Calculated properties

- gaseous BCl2(NEt2), name: dichloro(diethylamino)borane: G0W0@ωB97X-D3(BJ)//ωB97X-D3(BJ) (remark: not checked against measurements) ionization energy of occupied level 16, counted from the highest, degenerate levels grouped 20.4 eV, ionization energy of occupied level 17, counted from the highest, degenerate levels grouped 21.2 eV, ionization energy of occupied level 18, counted from the highest, degenerate levels grouped 23.6 eV, ionization energy of occupied level 19, counted from the highest, degenerate levels grouped 24.7 eV, ionization energy of occupied level 20, counted from the highest, degenerate levels grouped 25.0 eV, ionization energy of occupied level 21, counted from the highest, degenerate levels grouped 25.7 eV
- ZrN (Fm-3m), solute Be atoms, element-rich limits at μi = μi(pure element) or where a vacancy formation energy reaches zero, other compounds neglected: DFT (r2SCAN) (remark: this method missed its lab check) equilibrium activation energy for diffusion by the Zr vacancy mechanism, relative to its most stable site (Zr-rich limit) 6.30 eV, equilibrium activation energy for diffusion by the N vacancy mechanism, relative to its most stable site (Zr-rich limit) 3.38 eV, equilibrium activation energy for diffusion by the Zr vacancy mechanism, relative to its most stable site (N-rich limit) 2.87 eV, equilibrium activation energy for diffusion by the N vacancy mechanism, relative to its most stable site (N-rich limit) 8.82 eV
- amorphous Ga-Zn oxide (Ga:Zn = 1:1), Ga atom (neighbours O at 1.85, 1.89, 1.96 and 2.24 Å; H at 1.60 Å; nearest metal Ga at 2.89 Å; 1.6 Å from the defect) at an O vacancy holding one H (charge +1; as H on metal; the missing O was bonded to 2 Ga and 1 Zn; nearest metals Ga at 1.8 Å, Zn at 2.0 Å, Ga at 3.1 Å, Ga at 3.5 Å and Zn at 3.6 Å): HSE06 ΔSCF on r²SCAN geometries (remark: not checked against measurements; a learned potential made the glass; without the cell's charged background, about 0.2 eV higher per unit of positive charge) Ga 2p chemical shift in binding energy, referenced to the average of all Ga sites in the defect-free film 0.27 eV
- Ge(111):H, one H on each top Ge atom, after substituting Br for 0.8 H per nm², reaction H(surface) + 1/2 Br2(g) → Br(surface) + 1/2 H2(g), 1.25 nm² surface cell: RPBE//r²SCAN+rVV10 (remark: r2SCAN+rVV10 missed its lab check on metals) mean energy of reaction for building up this coverage from zero -1.20 eV
- CH2CCHC(CH2)OH adsorbate on a Ni/Si-terminated NiSi(010) slab (bulk axes b < a < c): r²SCAN+rVV10//rev-vdW-DF2 (remark: the same calculation in rev-vdW-DF2 missed its lab check) adsorption energy E_ads (negative = bound) -3.99 eV, formation energy taking CH4(g), H2O(g) and H2(g) as reference states 4.63 eV
- one fluorine atom on suspended monolayer 1H-WSe2 with a single top-side selenium vacancy, translocation transition state: r²SCAN+rVV10 (remark: bonds of the sheet break open) highest harmonic wavenumber of the guest with the sheet frozen 521 1/cm, harmonic frequency of the adsorbate's 2nd highest mode (frozen substrate) 302 1/cm
- amorphous indium-zinc oxide (2:1 In:Zn), In atom (bonded to 6 O; 3.71 Å from the defect) at interstitial H (charge -1; as H on metal; nearest metals In at 1.8 Å, In at 2.1 Å, In at 2.4 Å, Zn at 3.0 Å and Zn at 3.1 Å): HSE06 on r²SCAN geometries (remark: such values missed their lab check, which had only other elements; a learned potential made the glass; usually not the lowest form at this charge) ¹¹⁵In quadrupole coupling C_Q (eQV_zz/h) 290 MHz
- GaN, Mo(Ga), charge +2, spin 1/2, about Cs symmetry, nucleus: Ga with 4 N at 1.92 to 2.03 Å, 3.22 Å from the atom with the most spin, mean of 2 alike: PBEsol on HSE06 geometries (remark: the isotropic part lacks core polarization) isotropic hyperfine parameter a(⁶⁹Ga) 96.7 MHz, b(⁶⁹Ga) (axial hf term, A∥ = a + 2b) 5.12 MHz